DFT results

compound	symmetry	case	theory	remark	result
PdSnF6	P-31c	-	r2SCAN meta-GGA	doubtful: the average over energy may be far from the value at the Fermi level itself, and can even change the other way	density of electronic states g(E) within roughly 0.4 eV on either side of the Fermi level 0.626 states/eV per atom
CdHg3ZnTe5	R3m	(11-20) surface, 4.5 Å film	r2SCAN meta-GGA	-	surface energy σ 0.2 J/m²